Computed values

DFT (PBE) predicts that the (010) surface of Al2In2BP5 (Cm) (5.8 Å film) has an EA of 4.90 eV.
PBE0@PBE predicts that a (001) thin film of ZnP₂ (t ≈ 14 Å, outermost P atoms replaced with Sb) has a theoretical minimum direct energy gap of 3.141 eV.
DFT (PBEsol) predicts that the neutral sulfur self-interstitial in tetragonal ZrSiS (No. 129) (24-atom supercell at -2.4% equibiaxial strain parallel to (001), pure elements as reservoirs) has a formation enthalpy of 5.25 eV.
PET-MAD-S 1.6 (machine-learned potential) gives monoclinic ordered In₀.₈Ga₀.₂As (No. 8) an average volume per atom of 27.3 Å^3/atom.
DFT (PBEsol) gives a neutral hydrogen interstitial defect in hexagonal Mo₃CrN₄ (No. 187) (32-atom supercell) a largest host-atom relaxation distance of 0.055 Å.
MACE-MPA-0 (machine-learned potential) predicts that a neutral gallium-site vacancy in rhombohedral InGaMgO₄ (No. 160) (28-atom cell, chemical potentials of the pure elements) has a formation enthalpy of 8.28 eV.
DFT (PBEsol) gives Mn substituting for Ta in TaNbCr4 (F-43m) (1 in 4) an electronic density of states near the Fermi level (within about 0.4 eV) of 0.982 states/eV per atom, a spin polarization P close to the Fermi level of 5.25 %, a total spin magnetic moment of the cell of 4.179 Bohr magnetons and a maximum local spin moment of 2.995 Bohr magnetons.
r2SCAN+rVV10 predicts that rhombohedral K₃SbSe₄ (No. 161) (remark: doubtful: it includes the strain energy of another functional's geometry) has a ΔE_f of -1.02 eV atom⁻¹.